First-principles data

PdYP (F-43m, no. 216) was studied in PBEsol, where its reciprocal of the direction-averaged inverse hole effective mass equals 0.157 mₑ, its Voigt–Reuss–Hill shear modulus equals 35.91 GPa, its Young's modulus (Voigt–Reuss–Hill average) equals 97.52 GPa, its single-crystal elastic constant C11 equals 154.2 GPa and its single-crystal elastic constant C12 equals 94.25 GPa.
Ag2BeI2Br2 (Fmm2, no. 42) was studied in rSCAN (remark: doubtful), where its reciprocal of the direction-averaged inverse hole effective mass equals 1.074 mₑ.
InKSTe (Cc, no. 9) was studied in r2SCAN+SOC, where its reciprocal of the direction-averaged inverse hole effective mass equals 0.735 mₑ.
Within vdW-DF2, YLaLiC3O9F (P3m1, no. 156) (remark: doubtful) is found to have a reciprocal of the direction-averaged inverse hole effective mass of 1.944 mₑ.
Ra2Rb2O3 (C2/m, no. 12) was studied in r2SCAN (remark: doubtful), where its reciprocal of the direction-averaged inverse hole effective mass equals 1.957 mₑ.
LaRhTe (F-43m) was studied in PBEsol, where its reciprocal of the direction-averaged inverse hole effective mass equals 0.212 mₑ, its Voigt–Reuss–Hill shear modulus equals 35.60 GPa, its Young's modulus (Voigt–Reuss–Hill average) equals 95.32 GPa, its single-crystal elastic constant C11 equals 177.2 GPa and its single-crystal elastic constant C12 equals 59.04 GPa.
K3CsS2 (P-4m2, no. 115) was studied in PBEsol, where its reciprocal of the direction-averaged inverse hole effective mass equals 2.016 mₑ, its Voigt–Reuss–Hill shear modulus equals 7.34 GPa, its Young's modulus (Voigt–Reuss–Hill average) equals 19.50 GPa, its single-crystal elastic constant C11 equals 29.39 GPa and its single-crystal elastic constant C12 equals 16.05 GPa.
In2Ba3O5Se (P4/mmm, no. 123) was studied in r2SCAN, where its reciprocal of the direction-averaged inverse hole effective mass equals 0.913 mₑ.